DFT results

- gas-phase dissociative electron attachment e⁻ + HfCpBr3 → HfCpBr2⁻ + Br: PBE0-D3(BJ)//ωB97X-D3(BJ) (remark: not checked against measurements; a ground state's spin is unsure) thermochemical threshold at 0 K 3.55 eV
- gas-phase ion-pair formation e⁻ + Hdmamp → dmamp⁺ (rearranged) + H⁻ + e⁻, parent molecule: 1-dimethylamino-2-methyl-2-propanol, dmamp: 1-dimethylamino-2-methyl-2-propoxyl radical: B2GP-PLYP-D3(BJ)//ωB97X-D3(BJ) (remark: not checked against measurements) thermochemical threshold at 0 K 8.49 eV
- gas-phase dissociative ionization e⁻ + AlCl2(OEt) → AlCl(OEt)⁺ + Cl + 2 e⁻: PBE0-D3(BJ)//ωB97X-D3(BJ) (remark: not checked against measurements) thermochemical threshold at 0 K 12.13 eV
- the gas-phase dissociative electron attachment e⁻ + HfCl(OH)2 → Hf(OH)2⁻ + Cl: B2GP-PLYP-D3(BJ)//ωB97X-D3(BJ) (remark: not checked against measurements) thermochemical threshold at 0 K 4.98 eV
- gas-phase dissociative electron attachment e⁻ + Cr(acac) → Cr⁻ + acac, acac: acetylacetonato: r2SCAN-D4//ωB97X-D3(BJ) (remark: not checked against measurements) thermochemical threshold at 0 K 3.03 eV
- the gas-phase dissociative ionization e⁻ + Cu(acac)(N2) → Cu(acac) + N2⁺ + 2 e⁻, acac: acetylacetonato: ωB97M-V//ωB97X-D3(BJ) (remark: not checked against measurements) thermochemical threshold at 0 K 16.59 eV
- gas-phase dissociative electron attachment e⁻ + Nb(OMe)2 → Nb(OMe) + OCH3⁻: r2SCAN-D4//ωB97X-D3(BJ) (remark: not checked against measurements) thermochemical threshold at 0 K 3.56 eV
- electron-impact dissociative attachment of C2HF5 gas forming CF3CHF and F⁻, parent molecule: pentafluoroethane: ωB97M-V//ωB97X-D3(BJ) (remark: not checked against measurements) thermochemical threshold at 0 K 1.71 eV
- gas-phase dissociative electron attachment e⁻ + i-C3F7I → CF3CFI⁻ + CF3, parent molecule: heptafluoro-2-iodopropane: PBE0-D3(BJ)//ωB97X-D3(BJ) (remark: not checked against measurements) thermochemical threshold at 0 K 1.41 eV
- gas-phase ion-pair formation e⁻ + ZnMe(SMe) → Zn(SMe)⁺ + CH3⁻ + e⁻: ωB97M-V//ωB97X-D3(BJ) (remark: not checked against measurements) thermochemical threshold at 0 K 10.84 eV
- gas-phase dissociative electron attachment e⁻ + HfCl(OMe)3 → Hf(OMe)3⁻ + Cl: r2SCAN-D4//ωB97X-D3(BJ) (remark: not checked against measurements) thermochemical threshold at 0 K 5.16 eV
- gas-phase dissociative electron attachment e⁻ + InCl2(OMe) → InCl2 + OCH3⁻: B2GP-PLYP-D3(BJ)//ωB97X-D3(BJ) (remark: not checked against measurements) thermochemical threshold at 0 K 1.38 eV
- electron-impact ion-pair formation from gas-phase Ru(CO)3 producing Ru(CO)2⁻ and CO⁺: ωB97M-V//ωB97X-D3(BJ) (remark: not checked against measurements) thermochemical threshold at 0 K 14.57 eV
- gas-phase DI channel e⁻ + C2F3 → 2e⁻ + CF2C⁺ + F, parent molecule: trifluorovinyl radical: B2GP-PLYP-D3(BJ)//ωB97X-D3(BJ) (remark: not checked against measurements) thermochemical threshold at 0 K 15.24 eV
- electron-impact dissociative attachment of CHFBr2 gas forming CHBr2 and F⁻: B2GP-PLYP-D3(BJ)//ωB97X-D3(BJ) (remark: not checked against measurements) thermochemical threshold at 0 K 1.15 eV
- gas-phase dissociative electron attachment e⁻ + disilazane → SiH3NH + SiH3⁻: PBE0-D3(BJ)//ωB97X-D3(BJ) (remark: not checked against measurements) thermochemical threshold at 0 K 3.12 eV